Simulation summary

* Ag5Mg in R32: r2SCAN+D3(BJ) density of states within about 0.2 eV of the Fermi energy 0.268 states/eV per atom
* Cs2TeCl4Br2 in I4/mmm: r2SCAN+D3(BJ)-ATM mean clamped-ion dielectric constant 3.428, orientationally averaged refractive index in the long-wavelength limit 1.852, birefringence Δn (ne − no) 0.095